Computed values

a 4-atom Sn cluster on the bare, p(2×2)-reconstructed Si(100) surface with buckled dimers (lowest total energy among the structures sampled, no cluster-surface reaction) was studied in GGA-PBEsol (remark: the same calculation in r2SCAN+rVV10 missed its lab check; the program warned about an electronic state; the flat form isn't level), where its Eb = (E_slab + n E_atom − E_cluster/slab)/n equals 3.81 eV. Within RPBE ΔSCF on r2SCAN+rVV10 geometries, a C atom (bonded to H, O and 2 C) of intact adsorbed AlMe2(OiPr) on bare Mo(110) slab (surface coverage 0.89 nm⁻²) (remark: not checked against measurements; at best metastable, as a reacted form is lower) is found to have a core-level C 1s binding-energy shift (relative to C bonded to H, O and 2 C in gaseous AlMe2(OiPr), after adding the adsorbate-free surface's work function) of -1.08 eV. Within r2SCAN+rVV10, the reaction C2F3O2* + H2 → CF3COOH + H* at a full inhibitor layer of CF3COOH (bound by CF3COOH + OH* → C2O2F3* + H2O; 3.6 per nm²) on a-Al2O3 with an OH site density of 7.2 sites/nm² (simulation cell cross-section 1.11 nm²) (remark: one patch of a glass that a learned potential made; the slab has a lower form) is found to have a length of the new H-Al bond in the product of 1.62 Å. Within r2SCAN+rVV10, polar o-Hf0.5Zr0.5O2 with 18.8% of the cations replaced by Lu and 4.69% of the O sites left vacant as compensation (stress-free, Hf13Zr13Lu6O61 SQS supercell, one configuration) (remark: the polar phase is strongly distorted) is found to have an effective number of nearest neighbors of O of 3.4 and a mean bond distance of O to its bonded neighbours of 2.149 Å. the gas-phase dissociative electron attachment e⁻ + IrCp(C2H4)2 → Ir(C2H4)2 + Cp⁻ was studied in PBE0-D3(BJ)//ωB97X-D3(BJ) (remark: not checked against measurements), where its thermochemical threshold Eth(0 K) equals 2.01 eV. Within HSE06 (partly with r2SCAN force constants) + T-matrix and Boltzmann transport, substitutional P on the Al site in AlN (1e20 neutral defects per cm³ at 300 K, in the relaxation time approximation) (remark: the same calculation in r2SCAN missed its lab check) is found to have a phonon frequency at 50% thermal conductivity accumulation of 3.9 THz and a MFP at the 50% point of the phonon thermal conductivity accumulation function of 190 nm. Substitutional N on the S site in molybdenite (MoS2) (P6_3/mmc) (2H polytype, at the measured lattice, charge -1, atom: S with 3 Mo at 2.41 Å and 1 N at 2.74 Å, 2.7 Å from the defect) was studied in PBEsol ΔSCF on r2SCAN geometries (remark: such values missed their lab check, which had only other elements), where its S 2p BE shift vs. pristine crystal equals -0.56 eV. Within ωB97X-D3(BJ), the vapor-phase exchange reaction of Rh(CH2CHCH2)(CO)2 with SiH3N(CH3)2 yielding Rh(N(CH3)2)(CO)2 and SiH3CH2CHCH2 is found to have a bond length r(Rh–C) (reactant 1, reacting bond) of 2.17 Å, a Rh–C Mayer bond order in the first reactant (reacting bond) of 1.51, a q_Hirshfeld(Rh) in the first reactant of 0.16 e, a bond distance d(Si–N) (reactant 2, reacting bond) of 1.72 Å, a Mayer bond order of the reacting Si-N bond in the second reactant of 1.11 and a Hirshfeld charge at the Si center of the second reactant of 0.34 e. a single gas-phase pair of neutral Ti and Zn atoms (lowest state identified, spin-unrestricted SCF) was studied in scalar-relativistic r2SCAN, where its S² expectation value at an internuclear distance of 1.1 Å equals 6.03, its S² expectation value at an internuclear distance of 1.2 Å equals 6.03, its S² expectation value at an internuclear distance of 1.3 Å equals 6.03, its S² expectation value at an internuclear distance of 1.4 Å equals 6.01, its S² expectation value at an internuclear distance of 1.5 Å equals 6.01 and its S² expectation value at an internuclear distance of 1.6 Å equals 6.01. Within a collision-limit estimate on ωB97M-V//PBE0-D3(BJ), the gas-phase reaction CrO3 → CrO2 + O (remark: not checked against measurements; unsure, as CCSD(T) disagrees) is found to have a log10 of the upper limit to the high-pressure-limit rate constant (s⁻¹) at 200 °C of -23.7, a log10 of the upper limit to the high-pressure-limit rate constant (s⁻¹) at 300 °C of -16.4 and a log10 of the upper limit to the high-pressure-limit rate constant (s⁻¹) at 400 °C of -11.3. the dissociation of ReOCl⁻ into ReO and Cl⁻ in the gas phase was studied in ωB97M-V//ωB97X-D3(BJ) (remark: not checked against measurements; a ground state's spin is unsure; lacks the spin-orbit correction), where its D(0 K) equals 3.06 eV. B at the Σ11 (113)[1-10] symmetric tilt grain boundary in fcc Rh (interstitial, 8.35 solute atoms per nm²) was studied in r2SCAN + Landauer transport (remark: this method missed its lab check on pure metals' clean boundaries; may not be converged), where its excess specific resistance relative to the clean boundary equals 0.158 fΩ m², its ASR (area-specific resistance) equals 0.352 fΩ m², its mean electron reflection probability equals 45.4 % and its Landauer conductance per unit area equals 1.287 ×10¹⁵ S/m². Within HISS, a B interstitial defect in 4H-CSi (P6_3mc) (total magnetic moment 0 μB for q = +3 and 1 μB for q = +2, metastable configuration at q = +2) (remark: this method missed its lab check) is found to have a (3+/2+) defect level above the top of the valence band of 1.72 eV and a (3+/2+) defect level below the bottom of the conduction band of 1.96 eV. polar orthorhombic (Pca21) ZrO2 with Sc on 18.8% of the cation sites and compensating vacancies on 4.69% of the O sites (stress-free, one quasi-random Zr26Sc6O61 cell) was studied in r2SCAN+rVV10 (remark: not checked against measurements; a more distorted form of the stress-free polar phase is lower), where its a lattice parameter equals 5.204 Å, its lattice constant b equals 5.059 Å and its cell length c equals 5.108 Å. An In atom (bonded to 6 O at 2.09 to 2.36 Å) in amorphous 3:1:1 indium-gallium-zinc oxide (melt-quench model no. 4, without defects) was studied in HSE06 on r2SCAN geometries (remark: such values missed their lab check, which had only other elements; a learned potential made the glass), where its quadrupole coupling constant C_Q of ¹¹⁵In equals -271 MHz. adsorbed SiCl on the Mo–Si-terminated t-MoSi2(110) surface (t = tetragonal) was studied in r2SCAN+rVV10//rev-vdW-DF2 (remark: the same calculation in rev-vdW-DF2 missed its lab check), where its formation energy E_f with respect to gaseous SiH4, HCl and H2 equals -1.62 eV. the aqueous species Ru(H2NSO3)(H2O)5²⁺ (octahedral, doublet, ligand bound by 1 amide N; ligand, in any protonation state: sulfamate) was studied in B3LYP-D4/C-PCM with no outer waters, where its highest normal-mode frequency (harmonic) equals 3780 1/cm. Within HSE06-D3(BJ)//r2SCAN+rVV10, the reaction Ru(EtCp)2 → C14H17Ru* + H* (by C-H scission, and then H2O leaves to the gas; Ru(EtCp)2 = bis(ethylcyclopentadienyl)ruthenium) at a full inhibitor layer of aniline (bound by aniline + OH* → C6H6N* + H2O; 3.6 per nm²), less one molecule per cell, on wz-CoO(0001) with 5.7 bridging OH nm⁻², as a model of the native oxide on cobalt (simulation cell cross-section 1.40 nm²) (remark: not checked against measurements; an unconfirmed saddle; the reference layer relaxed to a lower form) is found to have a ΔE‡ relative to the separated reactants of 0.87 eV, an Ea from the adsorbed state of 1.98 eV and a shift of the transition-state energy by the inhibitor, inhibited less uninhibited surface, each at its best site of 0.72 eV. Within B3LYP-D4/C-PCM with no outer waters, the aqueous species Hg(NH2OH)(H2O)5²⁺ (distorted octahedral, singlet, ligand bound by 1 amine N, protonated at O on N; ligand, in any protonation state: hydroxylamine) is found to have an O–H bond length for the most positively charged H of 0.973 Å, a zero-point vibrational energy (ZPVE) of 425.2 kJ mol⁻¹ and a CN of Hg of 6. S substituting for Si at the coincidence interface of Si-terminated CoSi2(111) with N-terminated wurtzite AlN(000-1) (solute in place of Si, 2.4 Å away from the interface plane, areal density one solute per 1.10 nm², 9:13 cell matching, rotation angle 13.9°, AlN in-plane strains of 0.7% and 0.7%) was studied in r2SCAN meta-GGA (remark: not checked against measurements; an idealized interface, with no sites tried inside the AlN), where its energy change on moving the solute from a substitutional site in bulk CoSi2 to the segregation site equals -0.32 eV. Within RPBE//r2SCAN+rVV10, the etch step (*N)2(*NH)Si(NH2) + HF(g) → (*N)2SiF(NH2)···*NH2 (HF adding across the Si-N back bond (to *NH)) on amorphous Si3N4 surface terminated with 4.3 NH2 and 4.3 NH per nm² (at the Si that starts bonded to N at 1.71, N at 1.71, N at 1.81 and N at 1.85 Å, 1.16 nm² cell) (remark: not checked against measurements; its edge-sharing tetrahedra may be unusually reactive; one patch of a glass that a learned potential made; one site of one small amorphous model; other bonds change too; the surface is metastable, as it has a lower form) is found to have a reaction energy ΔEr (product relative to isolated reactants) of -2.54 eV. The etch step (*O)3Si(OH) + HF(g) → (*O)3SiF + H2O(g) (HF replacing OH) on amorphous SiO2 with 2.1 OSiMe3 and 2.1 OH per nm² (at the Si that starts bonded to O at 1.60, O at 1.61, O at 1.62 and O at 1.65 Å, whose 1.62 Å bond breaks, 1.45 nm² cell) was studied in transition-state theory on HSE06-D3(BJ)//r2SCAN+rVV10 with a CCSD(T) cluster correction (remark: r2SCAN+rVV10 missed its lab check on barriers; one patch of a glass that a learned potential made; one site of one small amorphous model), where its common logarithm of the rate in s⁻¹ per empty site for crossing the barrier from the gas at 1 Torr and 25 °C equals -12.4, its common logarithm of the rate in s⁻¹ per empty site for crossing the barrier from the gas at 1 Torr and 250 °C equals -6.2, its common logarithm of the rate in s⁻¹ per empty site for crossing the barrier from the gas at 1 Torr and 600 °C equals -2.8, its log10 of the rate constant in s⁻¹ for reaction from the adsorbed state at 25 °C equals -9.2, its log10 of the rate constant in s⁻¹ for reaction from the adsorbed state at 250 °C equals -0.1 and its log10 of the rate constant in s⁻¹ for reaction from the adsorbed state at 600 °C equals 4.7. The reaction HfCpCl3 → Hf(C5H5)Cl2* + Cl* (HfCpCl3 = trichloro(cyclopentadienyl)hafnium) on amorphous WO3 slab with a surface OH density of 4.1 per nm², modeling the native oxide on tungsten (1.46 nm² supercell, gas pressure 10 Pa) was studied in transition-state theory on HSE06-D3(BJ)//r2SCAN+rVV10 (remark: r2SCAN+rVV10 missed its lab check on sticking probabilities; one patch of a glass that a learned potential made; the product can fall back, so it assumes a further step that takes 1 s; with estimated vibrations), where its log10 of the site-normalised net rate (s⁻¹) at 150 °C, parallel reactions not considered equals -15.0, its log10 of the site-normalised net rate (s⁻¹) at 250 °C, parallel reactions not considered equals -14.6, its log10 of the site-normalised net rate (s⁻¹) at 350 °C, parallel reactions not considered equals -14.8 and its log10 of the site-normalised net rate (s⁻¹) at 450 °C, parallel reactions not considered equals -15.0. Within LAK on r2SCAN geometries, the O atom (of those within 4 Å) whose 1s level changes most at an O vacancy holding one H (charge +1) in amorphous ternary oxide containing indium and gallium in a mole ratio of 1 to 5 (remark: such values missed their lab check; a learned potential made the glass; some sites include a lasting rearrangement of the glass) is found to have a site-averaged magnitude of C_Q for ¹⁷O (6 sites) of 4.06 MHz, an unsigned ¹⁷O QCC (C_Q), min. over 6 sites of 1.72 MHz, a ¹⁷O NMR quadrupolar coupling magnitude abs(C_Q), highest of 6 sites of 5.31 MHz and a site-to-site variation in the absolute ¹⁷O quadrupole coupling constant C_Q (1σ, 6 sites) of 1.40 MHz. Within transition-state theory on HSE06-D3(BJ)//r2SCAN+rVV10, H2O adsorbed on a full inhibitor layer of methoxytrimethylsilane (bound by SiMe3(OMe) + H* → SiC3H9* + CH4O; 2.5 per nm²) on a-HfO2 with an OH site density of 6.7 sites/nm² (simulation cell cross-section 1.19 nm²) (remark: r2SCAN+rVV10 missed its lab check on layers' densities and losses; one patch of a glass that a learned potential made) is found to have an Arrhenius desorption activation energy of the intact molecule at 250 °C of 0.78 eV, a log10 k_des (k_des in s⁻¹) for desorption of the intact molecule at 150 °C of 7.3, a log10 k_des (k_des in s⁻¹) for desorption of the intact molecule at 250 °C of 9.1, a log10 k_des (k_des in s⁻¹) for desorption of the intact molecule at 350 °C of 10.2 and a log10 k_des (k_des in s⁻¹) for desorption of the intact molecule at 450 °C of 11.1. Within ωB97X-D3(BJ), gaseous GeMeBr3⁺ (doublet, cation of: tribromo(methyl)germane) is found to have a vibrational zero-point energy of 1.089 eV, a lowest harmonic frequency of 78 1/cm and a highest harmonic frequency ω_max of 3194 1/cm. gaseous SnH2Br (name: bromodihydridotin) was studied in ωB97X-D3(BJ), where its harmonic vibrational frequency of mode 1 of 6 (ascending order) equals 269 1/cm, its harmonic vibrational frequency of mode 2 of 6 (ascending order) equals 477 1/cm, its harmonic vibrational frequency of mode 3 of 6 (ascending order) equals 562 1/cm, its harmonic vibrational frequency of mode 4 of 6 (ascending order) equals 701 1/cm, its harmonic vibrational frequency of mode 5 of 6 (ascending order) equals 1887 1/cm and its harmonic vibrational frequency of mode 6 of 6 (ascending order) equals 1922 1/cm. Within r2SCAN meta-GGA, Ge (Fd-3m) (stretched along [100], otherwise unconstrained) is found to have a volume change at 1% tensile strain of 0.5 %, a volume change at 2.5% tensile strain of 1.3 %, a volume change at 5% tensile strain of 2.6 %, a volume change at 7.5% tensile strain of 4.2 %, a volume change at 10% tensile strain of 5.8 % and a volume change at 12.5% tensile strain of 7.5 %. Within r2SCAN+rVV10, monoclinic P21/c Hf0.5Zr0.5O2 with 12.5% cation-site Sc doping and 3.12% of O sites vacant for charge compensation (-2% biaxial strain relative to the polar phase's (001) plane, lowest-energy orientation for this phase, one Hf14Zr14Sc4O62 SQS cell) is found to have an effective number of nearest neighbors of O of 3.4 and a mean bond distance of O to its bonded neighbours of 2.106 Å. Within HSE06 hybrid DFT, CNb2S2 (R-3m) (r2SCAN lattice parameters and atomic positions) (remark: without dispersion, so weakly bound layers or chains may lie too far apart) is found to have a vF (Fermi-surface average) of 6.85 ×10⁵ m/s. A surface Ga atom (bonded to 5 O; 4.4 Å below the adsorbate-free surface's top heavy atom) beside reacted H2S (split into SH (on Zn) and H (on O)) on InGaZnO4 (amorphous, 6.9 surface OH per nm²) (surface coverage 0.86 nm⁻²) was studied in r2SCAN on r2SCAN+rVV10 geometries (remark: one small patch, and a learned potential made the glass; the surface is metastable, as it has a lower form; other products may be lower), where its atoms-in-molecules (AIM) charge on Ga in the ground state equals 1.92 e and its Bader charge on Ga in the core-hole state, including the charge of the hole equals 2.30 e. Within rev-vdW-DF2, CoF on Co(0001) (remark: this method missed its lab check) is found to have a formation energy, ΔE_form, using solid Co, HF gas and H2 gas as references of 0.19 eV.